formula, symmetry, case, measured, method, remark, result
ordered GaP0.5As0.5, Pmn21, -, -, MACE-MPA-0 (machine-learned potential), -, atomic volume 22.2 Å3/atom
hexagonal CdTe (10-10) surface, -, 11.9 Å film, CdTe (F-43m): ionisation energy 5.8 eV, GGA-PBE, -, ionization potential 5.25 eV
ordered TlAl0.5In0.5Se2 (100) surface, I-42m, 8.0 Å film, -, PET-OMat-S (machine-learned potential), -, γ_surf 0.10 J/m^2
ordered GaSe0.5S0.5, P-3m1, -, -, HSEsol, -, computed E_g 1.94 eV
AlBNAs (11-20) surface, R3m, 8.1 Å film, -, DFT-LDA, -, ionization potential 5.03 eV
CuAlTe2, R-3m, "(11-20) surface, 8.0 Å film", -, GGA-PBE, -, conduction band minimum below the vacuum level 3.35 eV
TaS2, -, "Sb at the Ta position (Sb_Ta) in a sheet, 1 in 12", -, GGA-PBEsol, doubtful, substitutional energy 3.15 eV
SnPtSSe3, Pm, "two-dimensional (2D) nanosheet, 2 layers", -, rev-vdW-DF2, doubtful, ionization potential 5.65 eV